1. ZrIr2Zn (Fm-3m), neutral missing iridium atom, supercell size: 32 atoms, reference: pure elements: r2SCAN formation energy E_f 1.42 eV